Simulation summary

Task: estimate the r2SCAN+U result for CuPt$_2$RhO$_6$ in Cmmm, No. 65.
Answer: unscreened plasma frequency 2.16 eV, Fermi-surface rms average of v$_F$ 2.30 ×10⁵ m/s, product of electrical resistivity ρ and carrier mean free path λ 29.9 ×10⁻¹⁶ Ω m², smallest intraband plasma frequency 1.15 eV, highest plasma frequency ω$_p$ in any direction 3.23 eV and ρλ along the most favorable axis 17.6 ×10⁻¹⁶ Ω m²

Q: What does DFT (r2SCAN) give for BaYAu2 in P4/mmm?
A: The unscreened plasma frequency is 4.42 eV, the Fermi-surface rms average of v$_F$ is 4.79 ×10⁵ m/s, the product of electrical resistivity ρ and carrier mean free path λ is 12.8 ×10⁻¹⁶ Ω m², the smallest intraband plasma frequency is 4.36 eV, the highest plasma frequency ω$_p$ in any direction is 4.46 eV and the ρλ along the most favorable axis is 12.7 ×10⁻¹⁶ Ω m².

Q: What does DFT (r2SCAN) give for MoNi$_3$P$_2$ in Pmc2$_1$, No. 26?
A: The unscreened plasma frequency is 2.05 eV, the Fermi-surface rms average of v$_F$ is 2.15 ×10⁵ m/s, the product of electrical resistivity ρ and carrier mean free path λ is 27.6 ×10⁻¹⁶ Ω m², the smallest intraband plasma frequency is 1.20 eV, the highest plasma frequency ω$_p$ in any direction is 2.74 eV and the ρλ along the most favorable axis is 16.8 ×10⁻¹⁶ Ω m².

Q: What does DFT (r2SCAN) give for Pd$_4$CuInP in P4/mmm, No. 123?
A: The unscreened plasma frequency is 5.35 eV, the Fermi-surface rms average of v$_F$ is 7.82 ×10⁵ m/s, the product of electrical resistivity ρ and carrier mean free path λ is 14.9 ×10⁻¹⁶ Ω m², the smallest intraband plasma frequency is 5.16 eV, the highest plasma frequency ω$_p$ in any direction is 5.72 eV and the ρλ along the most favorable axis is 13.5 ×10⁻¹⁶ Ω m².

Q: What does DFT (r2SCAN) give for Fe$_4$SnP$_{12}$ in Im$\bar{3}$, No. 204?
A: The unscreened plasma frequency is 0.69 eV, the Fermi-surface rms average of v$_F$ is 1.37 ×10⁵ m/s and the product of electrical resistivity ρ and carrier mean free path λ is 160 ×10⁻¹⁶ Ω m².

Task: estimate the DFT (r2SCAN) result for Ca3Au4In in R-3m.
Answer: unscreened plasma frequency 4.54 eV, Fermi-surface rms average of v$_F$ 6.69 ×10⁵ m/s, product of electrical resistivity ρ and carrier mean free path λ 17.2 ×10⁻¹⁶ Ω m², smallest intraband plasma frequency 4.22 eV, highest plasma frequency ω$_p$ in any direction 4.68 eV and ρλ along the most favorable axis 15.8 ×10⁻¹⁶ Ω m²

Task: estimate the DFT (r2SCAN) result for Ba$_2$AgAu$_6$Ga in R$\bar{3}$m, No. 166.
Answer: unscreened plasma frequency 3.93 eV, Fermi-surface rms average of v$_F$ 6.06 ×10⁵ m/s, product of electrical resistivity ρ and carrier mean free path λ 20.5 ×10⁻¹⁶ Ω m², smallest intraband plasma frequency 2.68 eV, highest plasma frequency ω$_p$ in any direction 4.42 eV and ρλ along the most favorable axis 16.5 ×10⁻¹⁶ Ω m²

Q: What does DFT (r2SCAN) give for Nb3Se5 in P1?
A: The unscreened plasma frequency is 0.48 eV, the Fermi-surface rms average of v$_F$ is 1.86 ×10⁵ m/s, the product of electrical resistivity ρ and carrier mean free path λ is 428 ×10⁻¹⁶ Ω m², the smallest intraband plasma frequency is 0.41 eV, the highest plasma frequency ω$_p$ in any direction is 0.55 eV and the ρλ along the most favorable axis is 331 ×10⁻¹⁶ Ω m².

Q: What does DFT (r2SCAN) give for Zr$_5$Pt in Cm, No. 8?
A: The unscreened plasma frequency is 2.78 eV, the Fermi-surface rms average of v$_F$ is 2.23 ×10⁵ m/s, the product of electrical resistivity ρ and carrier mean free path λ is 15.7 ×10⁻¹⁶ Ω m², the smallest intraband plasma frequency is 2.30 eV, the highest plasma frequency ω$_p$ in any direction is 3.47 eV and the ρλ along the most favorable axis is 10.7 ×10⁻¹⁶ Ω m².

Q: What does DFT (r2SCAN) give for W$_2$Ir$_5$Pt in Amm2, No. 38?
A: The unscreened plasma frequency is 4.09 eV, the Fermi-surface rms average of v$_F$ is 3.97 ×10⁵ m/s, the product of electrical resistivity ρ and carrier mean free path λ is 12.6 ×10⁻¹⁶ Ω m², the smallest intraband plasma frequency is 3.83 eV, the highest plasma frequency ω$_p$ in any direction is 4.35 eV and the ρλ along the most favorable axis is 11.7 ×10⁻¹⁶ Ω m².

Q: What does DFT (r2SCAN) give for CuAuSb in F$\bar{4}$3m, No. 216?
A: The unscreened plasma frequency is 7.90 eV, the Fermi-surface rms average of v$_F$ is 11.4 ×10⁵ m/s and the product of electrical resistivity ρ and carrier mean free path λ is 9.09 ×10⁻¹⁶ Ω m².

Task: estimate the r2SCAN+rVV10 result for Ag$_3$SiSe$_4$ in Pmn2$_1$, No. 31.
Answer: unscreened plasma frequency 1.49 eV, Fermi-surface rms average of v$_F$ 1.84 ×10⁵ m/s, product of electrical resistivity ρ and carrier mean free path λ 43.0 ×10⁻¹⁶ Ω m², smallest intraband plasma frequency 0.87 eV, highest plasma frequency ω$_p$ in any direction 1.96 eV and ρλ along the most favorable axis 25.3 ×10⁻¹⁶ Ω m²

Q: What does DFT (r2SCAN) give for ZrRu$_3$Ga$_2$ in P4/mmm, No. 123?
A: The unscreened plasma frequency is 5.46 eV, the Fermi-surface rms average of v$_F$ is 5.52 ×10⁵ m/s, the product of electrical resistivity ρ and carrier mean free path λ is 10.2 ×10⁻¹⁶ Ω m², the smallest intraband plasma frequency is 5.10 eV, the highest plasma frequency ω$_p$ in any direction is 5.63 eV and the ρλ along the most favorable axis is 10.2 ×10⁻¹⁶ Ω m².

Task: estimate the DFT (r2SCAN) result for Sc$_5$Ru$_6$Al in Immm, No. 71.
Answer: unscreened plasma frequency 4.64 eV, Fermi-surface rms average of v$_F$ 4.07 ×10⁵ m/s, product of electrical resistivity ρ and carrier mean free path λ 10.4 ×10⁻¹⁶ Ω m², smallest intraband plasma frequency 3.64 eV, highest plasma frequency ω$_p$ in any direction 6.05 eV and ρλ along the most favorable axis 6.77 ×10⁻¹⁶ Ω m²

Q: What does r2SCAN+rVV10 give for Au$_3$Sb$_2$Te$_2$ in P$\bar{1}$, No. 2?
A: The unscreened plasma frequency is 4.03 eV, the Fermi-surface rms average of v$_F$ is 7.55 ×10⁵ m/s, the product of electrical resistivity ρ and carrier mean free path λ is 24.5 ×10⁻¹⁶ Ω m², the smallest intraband plasma frequency is 2.41 eV, the highest plasma frequency ω$_p$ in any direction is 5.79 eV and the ρλ along the most favorable axis is 12.9 ×10⁻¹⁶ Ω m².

Q: What does DFT (r2SCAN) give for Ba$_2$MgIr$_2$Ga in Ibam, No. 72?
A: The unscreened plasma frequency is 2.73 eV, the Fermi-surface rms average of v$_F$ is 4.51 ×10⁵ m/s, the product of electrical resistivity ρ and carrier mean free path λ is 33.8 ×10⁻¹⁶ Ω m², the smallest intraband plasma frequency is 1.45 eV, the highest plasma frequency ω$_p$ in any direction is 3.42 eV and the ρλ along the most favorable axis is 23.4 ×10⁻¹⁶ Ω m².

Q: What does DFT (r2SCAN) give for YPt$_4$Ga$_2$Al in R$\bar{3}$m, No. 166?
A: The unscreened plasma frequency is 5.11 eV, the Fermi-surface rms average of v$_F$ is 8.84 ×10⁵ m/s, the product of electrical resistivity ρ and carrier mean free path λ is 17.4 ×10⁻¹⁶ Ω m², the smallest intraband plasma frequency is 3.65 eV, the highest plasma frequency ω$_p$ in any direction is 5.70 eV and the ρλ along the most favorable axis is 13.8 ×10⁻¹⁶ Ω m².

Task: estimate the DFT (r2SCAN) result for Zr$_6$RuO in P$\bar{1}$, No. 2.
Answer: unscreened plasma frequency 2.42 eV, Fermi-surface rms average of v$_F$ 3.07 ×10⁵ m/s, product of electrical resistivity ρ and carrier mean free path λ 27.6 ×10⁻¹⁶ Ω m², smallest intraband plasma frequency 2.04 eV, highest plasma frequency ω$_p$ in any direction 2.81 eV and ρλ along the most favorable axis 20.9 ×10⁻¹⁶ Ω m²

Task: estimate the DFT (r2SCAN) result for LaMg$_4$Cu in P$\bar{6}$2m, No. 189.
Answer: unscreened plasma frequency 3.17 eV, Fermi-surface rms average of v$_F$ 3.78 ×10⁵ m/s, product of electrical resistivity ρ and carrier mean free path λ 19.8 ×10⁻¹⁶ Ω m², smallest intraband plasma frequency 2.21 eV, highest plasma frequency ω$_p$ in any direction 4.52 eV and ρλ along the most favorable axis 9.95 ×10⁻¹⁶ Ω m²

Task: estimate the DFT (r2SCAN) result for BaRuIn$_4$ in Pmma, No. 51.
Answer: unscreened plasma frequency 3.40 eV, Fermi-surface rms average of v$_F$ 4.38 ×10⁵ m/s, product of electrical resistivity ρ and carrier mean free path λ 20.5 ×10⁻¹⁶ Ω m², smallest intraband plasma frequency 2.64 eV, highest plasma frequency ω$_p$ in any direction 4.28 eV and ρλ along the most favorable axis 13.7 ×10⁻¹⁶ Ω m²

Q: What does DFT (r2SCAN) give for Ca$_2$Au$_3$Zn$_4$Ge in P$\bar{4}$m2, No. 115?
A: The unscreened plasma frequency is 5.00 eV, the Fermi-surface rms average of v$_F$ is 6.97 ×10⁵ m/s, the product of electrical resistivity ρ and carrier mean free path λ is 14.7 ×10⁻¹⁶ Ω m², the smallest intraband plasma frequency is 2.58 eV, the highest plasma frequency ω$_p$ in any direction is 5.85 eV and the ρλ along the most favorable axis is 10.9 ×10⁻¹⁶ Ω m².

Task: estimate the DFT (r2SCAN) result for Pt$_{15}$CuZn$_4$ in P4/mmm, No. 123.
Answer: unscreened plasma frequency 5.56 eV, Fermi-surface rms average of v$_F$ 4.51 ×10⁵ m/s, product of electrical resistivity ρ and carrier mean free path λ 8.17 ×10⁻¹⁶ Ω m², smallest intraband plasma frequency 5.35 eV, highest plasma frequency ω$_p$ in any direction 5.67 eV and ρλ along the most favorable axis 7.72 ×10⁻¹⁶ Ω m²

Q: What does DFT (r2SCAN) give for YPdIn$_3$ in Pnma, No. 62?
A: The unscreened plasma frequency is 3.65 eV, the Fermi-surface rms average of v$_F$ is 5.41 ×10⁵ m/s, the product of electrical resistivity ρ and carrier mean free path λ is 20.8 ×10⁻¹⁶ Ω m², the smallest intraband plasma frequency is 2.34 eV, the highest plasma frequency ω$_p$ in any direction is 4.98 eV and the ρλ along the most favorable axis is 11.6 ×10⁻¹⁶ Ω m².

Task: estimate the DFT (r2SCAN) result for VPd$_8$In$_2$ in C2/m, No. 12.
Answer: unscreened plasma frequency 2.92 eV, Fermi-surface rms average of v$_F$ 3.28 ×10⁵ m/s, product of electrical resistivity ρ and carrier mean free path λ 21.2 ×10⁻¹⁶ Ω m², smallest intraband plasma frequency 2.75 eV, highest plasma frequency ω$_p$ in any direction 3.05 eV and ρλ along the most favorable axis 18.7 ×10⁻¹⁶ Ω m²

Q: What does DFT (r2SCAN) give for IrGa$_2$ in Cmcm, No. 63?
A: The unscreened plasma frequency is 4.50 eV, the Fermi-surface rms average of v$_F$ is 8.61 ×10⁵ m/s, the product of electrical resistivity ρ and carrier mean free path λ is 21.5 ×10⁻¹⁶ Ω m², the smallest intraband plasma frequency is 2.56 eV, the highest plasma frequency ω$_p$ in any direction is 6.83 eV and the ρλ along the most favorable axis is 9.51 ×10⁻¹⁶ Ω m².

Q: What does DFT (r2SCAN) give for Au$_4$Zn$_3$ in I4/mmm, No. 139?
A: The unscreened plasma frequency is 7.56 eV, the Fermi-surface rms average of v$_F$ is 11.5 ×10⁵ m/s, the product of electrical resistivity ρ and carrier mean free path λ is 10.3 ×10⁻¹⁶ Ω m², the smallest intraband plasma frequency is 6.93 eV, the highest plasma frequency ω$_p$ in any direction is 7.85 eV and the ρλ along the most favorable axis is 9.66 ×10⁻¹⁶ Ω m².

Task: estimate the DFT (r2SCAN) result for LaRuGeN in P4/nmm, No. 129.
Answer: unscreened plasma frequency 2.61 eV, Fermi-surface rms average of v$_F$ 3.72 ×10⁵ m/s, product of electrical resistivity ρ and carrier mean free path λ 27.9 ×10⁻¹⁶ Ω m², smallest intraband plasma frequency 1.80 eV, highest plasma frequency ω$_p$ in any direction 2.93 eV and ρλ along the most favorable axis 21.9 ×10⁻¹⁶ Ω m²

Task: estimate the DFT (r2SCAN) result for ScRuPdZn in Pmmm, No. 47.
Answer: unscreened plasma frequency 4.64 eV, Fermi-surface rms average of v$_F$ 5.82 ×10⁵ m/s, product of electrical resistivity ρ and carrier mean free path λ 13.9 ×10⁻¹⁶ Ω m², smallest intraband plasma frequency 3.82 eV, highest plasma frequency ω$_p$ in any direction 5.15 eV and ρλ along the most favorable axis 10.6 ×10⁻¹⁶ Ω m²

Q: What does DFT (r2SCAN) give for La$_8$CoRhPt$_2$ in P2/m, No. 10?
A: The unscreened plasma frequency is 2.38 eV, the Fermi-surface rms average of v$_F$ is 3.17 ×10⁵ m/s, the product of electrical resistivity ρ and carrier mean free path λ is 29.6 ×10⁻¹⁶ Ω m², the smallest intraband plasma frequency is 2.02 eV, the highest plasma frequency ω$_p$ in any direction is 2.95 eV and the ρλ along the most favorable axis is 19.9 ×10⁻¹⁶ Ω m².

Task: estimate the DFT (r2SCAN) result for CeCr$_2$Al$_{20}$ in Fd$\bar{3}$m, No. 227.
Answer: unscreened plasma frequency 2.70 eV, Fermi-surface rms average of v$_F$ 3.11 ×10⁵ m/s, product of electrical resistivity ρ and carrier mean free path λ 23.4 ×10⁻¹⁶ Ω m² and transport spin polarization -12 %

Q: What does DFT (r2SCAN) give for RuAl$_6$ in Cmcm, No. 63?
A: The unscreened plasma frequency is 3.29 eV, the Fermi-surface rms average of v$_F$ is 4.77 ×10⁵ m/s, the product of electrical resistivity ρ and carrier mean free path λ is 25.3 ×10⁻¹⁶ Ω m², the smallest intraband plasma frequency is 1.87 eV, the highest plasma frequency ω$_p$ in any direction is 4.14 eV and the ρλ along the most favorable axis is 17.3 ×10⁻¹⁶ Ω m².

Task: estimate the DFT (r2SCAN) result for VFe$_3$ in Fm$\bar{3}$m, No. 225.
Answer: unscreened plasma frequency 5.39 eV, Fermi-surface rms average of v$_F$ 5.22 ×10⁵ m/s, product of electrical resistivity ρ and carrier mean free path λ 9.24 ×10⁻¹⁶ Ω m² and transport spin polarization 27 %